Calculated properties

At the DFT-r2SCAN level, double perovskite Ba<sub>2</sub>GdTaO<sub>6</sub> (I4/m, #87) (remark: the magnetic order is undecided) shows a total magnetic moment per atom of 0.7 μB/atom.